Simulation summary

[LDA] orthorhombic aluminum orthoniobate (AlNbO₄) (#65): hole eff. mass (directional harmonic avg.) = 1.601 m₀, Hill-averaged shear modulus GH = 123.8 GPa, Young's modulus E in the Hill approximation = 316.6 GPa, νH = 0.279, polycrystalline longitudinal elastic wave velocity vl = 8.947 km s⁻¹
[LDA] trigonal ordered In₀.₅Ga₀.₅S (#156): hole eff. mass (directional harmonic avg.) = 0.385 m₀
[WC] wurtzite aluminium nitride (#186): hole eff. mass (directional harmonic avg.) = 0.648 m₀
[PBEsol] Zr3GeO8 (C2/m), on the lattice of Sn3GeO8: hole eff. mass (directional harmonic avg.) = 2.116 m₀
[r2SCAN] triclinic NbO₅Ta (#1): hole eff. mass (directional harmonic avg.) = 2.041 m₀
[r2SCAN] trigonal In₂LaO₆Y (#156), under 9 GPa: hole eff. mass (directional harmonic avg.) = 3.803 m₀
[LDA] W3MoSe6Te2 (Pmm2), +5.4% shear strain between [010] and [001]: hole eff. mass (directional harmonic avg.) = 0.971 m₀
[LDA] tetragonal ordered Sn₀.₂Si₀.₈C (#119), (100) biaxial strain, ε = +1.5% (remark: doubtful): hole eff. mass (directional harmonic avg.) = 0.544 m₀
[PBE+D4] trigonal ordered CaCl₁.₅Br₀.₅ (#156): hole eff. mass (directional harmonic avg.) = 1.633 m₀
[revPBE] rhombohedral In₂N₅Sc₂Y (#160): hole eff. mass (directional harmonic avg.) = 0.432 m₀
[PBEsol] tetragonal ordered PbZr₀.₅Ti₀.₅O₃ (#99): hole eff. mass (directional harmonic avg.) = 0.550 m₀
[LDA] cubic perovskite barium zirconium oxide (remark: doubtful): hole eff. mass (directional harmonic avg.) = 1.171 m₀
[BLYP] tetragonal LaNaO₆Sn₂ (#121): hole eff. mass (directional harmonic avg.) = 1.345 m₀
[rev-vdW-DF2] monoclinic BiMnS₃ (#12), (010) biaxial strain, ε = +1.5% (remark: doubtful): hole eff. mass (directional harmonic avg.) = 0.910 m₀
[GLLB-SC] MgZn2Se3 (Imm2), +4.5% uniaxial strain along [001], other dimensions held: hole eff. mass (directional harmonic avg.) = 0.391 m₀
[r2SCAN] orthorhombic Hf₂KO₆Sc (#38): hole eff. mass (directional harmonic avg.) = 1.755 m₀
[LDA] tetragonal AlGaN₃Sc (#107), (001) biaxial strain, ε = -2%: hole eff. mass (directional harmonic avg.) = 0.269 m₀, strain energy = 9.951 meV per atom, ⟨σ∥⟩ (tension positive) = -8.720 GPa
[optB88-vdW] Sc₂SeTe₂, 2D sheet: hole eff. mass (directional harmonic avg.) = 0.191 m₀
[PBEsol+U] monoclinic ordered Hf₀.₂₅Zr₀.₅Ti₀.₂₅O₂ (#3), +1.5% [010]/[001] shear strain (remark: doubtful): hole eff. mass (directional harmonic avg.) = 3.073 m₀
[PBEsol] tetragonal ordered Sc₀.₈Al₀.₁In₀.₁N (#83), +1.5% [110]/[001] shear strain: hole eff. mass (directional harmonic avg.) = 0.411 m₀, strain energy = 1.268 meV per atom, τ_shear = 2.447 GPa
[TPSS] cubic Ge₂O₆ScTa (#225), under 4.5 GPa (remark: doubtful): hole eff. mass (directional harmonic avg.) = 1.548 m₀
[PBE] monoclinic AlInN₄ScY (#8), [001] axis strained uniaxially by +1.2%: hole eff. mass (directional harmonic avg.) = 0.658 m₀, strain energy = 0.620 meV per atom, σ_uniaxial (tensile > 0) = 1.417 GPa
[PBE] tetragonal ordered Ge₀.₅Si₂.₅N₄ (#82), (110)-plane biaxial strain: +3%, cell clamped out of plane (remark: doubtful): hole eff. mass (directional harmonic avg.) = 1.329 m₀, strain energy = 31.02 meV per atom
[PBEsol] Ga5P2As2Sb (Cm), -4.5% biaxial strain in the (001) plane, other dimensions held (remark: doubtful): hole eff. mass (directional harmonic avg.) = 0.161 m₀
[GFN1-xTB (tight binding)] trigonal ordered MoS₁.₅Se₀.₅ (#156), +3.6% [112̄0]/[0001] shear strain (remark: doubtful: it relaxed to a cell whose proportions differ from the given one's by over 8%): hole eff. mass (directional harmonic avg.) = 1.205 m₀, strain energy = 0.464 meV per atom, τ_shear = 0.214 GPa
[GFN1-xTB (tight binding)] 8H-carborundum (#186), (0001)-plane biaxial strain: +1.6%, cell clamped out of plane: hole eff. mass (directional harmonic avg.) = 0.883 m₀, strain energy = 9.136 meV per atom, ⟨σ∥⟩ (tension positive) = 7.828 GPa; vs lab value: SiC (6H, P63mc): hole mass 1 m_e (p-type, Hall measurements)
[r2SCAN] rhombohedral AlGaIn₅N₇ (#160) (remark: doubtful: the gap is so narrow that the bands may be inverted): hole eff. mass (directional harmonic avg.) = 0.116 m₀
[GFN1-xTB (tight binding)] monoclinic ordered MoSe₁.₇₅Te₀.₂₅ (#6) (remark: doubtful: it relaxed to a cell whose proportions differ from the given one's by over 8%): hole eff. mass (directional harmonic avg.) = 1.193 m₀, Hill-averaged shear modulus GH = 24.74 GPa, Young's modulus E in the Hill approximation = 63.29 GPa, νH = 0.279
[PBE] monoclinic LaO₇ScSi₂ (#5) (remark: doubtful): hole eff. mass (directional harmonic avg.) = 2.027 m₀
[PBEsol] Ba2InNbO6 (P4/mmm), +3% biaxial strain in the (001) plane, other dimensions held (remark: doubtful): hole eff. mass (directional harmonic avg.) = 0.682 m₀
[BLYP] monoclinic ordered RbTa₀.₅Nb₀.₅O₃ (#6): hole eff. mass (directional harmonic avg.) = 1.661 m₀
[SCAN] tetragonal K₂O₆TaV (#123) (remark: doubtful: the gap is so narrow that the bands may be inverted): hole eff. mass (directional harmonic avg.) = 1.697 m₀